Simulation summary

the reactant complex of the gas-phase protolysis AlCl3 + CH3CH(CH3)OH → Al(CH3CH(CH3)O)Cl2 + HCl, singlet / ωB97X-D3(BJ) / S_rel (298 K, 1 bar, separated reactants as zero): -159.3 J/(mol K) / Hirshfeld fragment charge (first reactant): -0.34 e
the gas-phase protolysis TaF5 + (CH3)2NNH2 → Ta(CH3N(CH3)NH)F4 + HF / ωB97X-D3(BJ) / r(Ta–N) for the bond formed in the first product: 1.95 Å / Mayer bond order (MBO) of the newly formed Ta–N bond in the first product: 1.46 / Hirshfeld stockholder charge on the first product's tantalum atom: 0.86 e / H–F internuclear separation for the new bond in the second-listed product: 0.93 Å / Mayer bond index for the H-F bond formed in the second product: 0.97
monoclinic HfO2 (P21/c), F on O's site, in its lowest form at each charge / DD-r²SCAN (remark: not checked against measurements) / lowest eigenvalue of the elastic dipole tensor in charge state -1, with the Fermi level at the VBM (positive for lattice expansion): 0.3 eV / second-largest principal value of the elastic dipole tensor Pij at q = -1 with the Fermi level at the valence band edge (positive sign for expansion): 3.9 eV / highest elastic dipole principal value for the defect with charge -1, Fermi level at the top of the valence band (expansion positive): 12.3 eV
Ga vacancy near the interface of Al2O3 on GaN(0001), 6.1 Å into the GaN from interface 1, the Ga face, (0001), of GaN against Al2O3, at a site bonded to 4 N, Fermi level at the VBM of GaN, against α-Ga / HSE06 (remark: one site in one model; the defect moves or rebonds away from this site; a hybrid's energy for a metal is a doubtful reference; not checked against measurements) / defect formation energy in charge state +4: 5.21 eV / defect formation energy in charge state +3: 5.30 eV / defect formation energy in charge state +2: 6.22 eV
amorphous InGaZnO_x (In/Ga/Zn molar ratio 4/1/1), O atom (bonded to 3 In and 1 Zn; 3.61 Å from the defect) at interstitial H (charge +1; as a hydroxyl; nearest metals Zn at 2.4 Å, In at 2.5 Å, In at 2.6 Å, In at 2.7 Å and In at 2.7 Å) / r2SCAN (remark: not checked against measurements; a learned potential made the glass; without the cell's charged background, about 0.2 eV higher per unit of positive charge; with the core hole its sign may differ) / O 1s binding energy shift without final-state effects, relative to the O average in the defect-free film: 0.36 eV / O 1s binding energy shift in the initial-state approximation, relative to the same atom without the defect: -0.07 eV
TiN(111)/orthorhombic Hf0.5Zr0.5O2/TiN(111) stack with 5.6 additional O atoms per nm², Ti atom (bonded to 3 N at 2.08 to 2.12 Å, 1 H at 2.14 Å and 3 O at 2.20 to 2.44 Å; bonded to the added H; in the electrode's outer plane that the polarization points away from) at interstitial H (2.2 Å into the orthorhombic Hf0.5Zr0.5O2 from the electrode's outer plane that the polarization points away from) in a stack / r2SCAN (remark: one small model of the interface; the oxide has a head-to-head domain wall) / Bader charge on Ti in the ground state: 1.77 e
the gas-phase dissociation TaCl5(NMe3)⁺ (in loosely held pieces) → TaCl4(NMe3) + Cl⁺ / ωB97M-V//ωB97X-D3(BJ) (remark: not checked against measurements) / ΔE_diss(0 K): 7.92 eV
lithium zinc germanide (LiZnGe) (P-6m2), structure optimized with r2SCAN / LAK + Boltzmann transport with a constant mean free path (remark: the same calculation in r2SCAN missed its lab check; so anisotropic that a polycrystal's value can lie far from the mean) / effective carrier density derived from the magnitude of the averaged Hall coefficient at 295 K: 0.717 ×10²² cm⁻³ / μH(295 K) per nm of mean free path: 3.44 cm²/Vs
gaseous AlEt2, name: diethylaluminium / ωB97M-V//ωB97X-D3(BJ) / adiabatic IE: 5.90 eV
gaseous InMeI, name: iodo(methyl)indium / PBE0-D3(BJ)//ωB97X-D3(BJ) (remark: not checked against measurements; probably a little low, as the bonds to iodine come out too short) / vertical EA: 1.60 eV / anion vertical detachment energy: 2.34 eV
amorphous In-Ga-Zn oxide (In:Ga:Zn = 10:1:1), O atom (bonded to 3 In; 3.13 Å from the defect) at an O vacancy holding one H (charge +1; as H on metal; the missing O was bonded to 4 In; nearest metals In at 2.2 Å, In at 2.2 Å, In at 2.3 Å, In at 2.3 Å and In at 3.4 Å) / r2SCAN (remark: not checked against measurements; a learned potential made the glass; without the cell's charged background, about 0.2 eV higher per unit of positive charge; with the core hole its sign may differ) / O 1s binding energy shift without final-state effects, relative to the O average in the defect-free film: -0.05 eV / O 1s binding energy shift in the initial-state approximation, relative to the same atom without the defect: 0.10 eV
tetragonal P42/nmc ZrO2 with Ge substituting 6.25% of the cations, lattice-matched to the polar phase's (111) plane under +2% biaxial strain, own minimum-energy orientation, cation disorder from a single Zr30Ge2O64 SQS / LDA (remark: not checked against measurements) / tr(ε∞)/3: 5.44
WO(OH)(ads) on Si-terminated WSi2(112), tetragonal phase / optB88-vdW//rev-vdW-DF2 (remark: the same calculation in rev-vdW-DF2 missed its lab check; some starts fell apart, so it may be short-lived) / formation energy (reference species: W(s), H2O(g), H2(g)): -1.71 eV
aqueous etch step in which H2O cleaves the Ge-Ge bond of Ge(GeH3)(SiH3)(OH)-GeH3 (cluster model of SiGe), microsolvated by 3 additional waters, in pure water, direct adduct-free channel, not the lowest channel located / ωB97M-V/C-PCM//B3LYP-D4 (remark: this method missed its lab check; rough, as a constrained structure stands in for a saddle; ωB97M-V's barriers for Ge and SiGe are far above those from measured etch rates) / activation free energy at 25 °C (largest rise from the reactants or any earlier minimum): 156.4 kJ/mol
wurtzite AlN with Ga on 8.33% of the cation sites and Y on 8.33% of the cation sites, stress-free, one quasi-random Al40Ga4Y4N48 cell / r2SCAN / static dielectric constant perpendicular to c at fixed strain: 8.68 / κ33 (static, fixed strain): 10.20
diamond-cubic Ge (Fd-3m), Mn on Ge's site, in its lowest form at each charge / DD-r²SCAN / relaxation volume of the defect with charge 0: 3.6 Å³ / min. slope of formation energy vs. (001) biaxial tensile strain across orientational variants of the defect, charge 0: -58 meV/% / upper bound over defect orientations of the formation energy change per unit tensile biaxial strain in the (001) plane, defect charge 0: -3 meV/% / minimum ∂E_form/∂ε over orientations, uniaxial tension along [110] with lateral relaxation, charge state 0: -28 meV/% / maximum ∂E_form/∂ε over orientations, uniaxial tension along [110] with lateral relaxation, charge state 0: -2 meV/%